Calculated properties

Ta$_{2}$W intermetallic (I4/mmm, #139)
functional: r²SCAN
elastic shear modulus: 62.3 GPa
Young's modulus (Y): 172 GPa
negative ratio of transverse to axial strain: 0.38
ρ: 17.5 g/cm³
modulus of hydrostatic compression: 234 GPa
A^U: 0.33

ordered Mg$_{0.5}$Zn$_{0.5}$Te (I-42d, #122)
functional: r2SCAN+rVV10
elastic shear modulus: 17.7 GPa
Young's modulus (Y): 46.9 GPa
negative ratio of transverse to axial strain: 0.33
ρ: 4.66 g/cm³
modulus of hydrostatic compression: 44.8 GPa
A^U: 0.78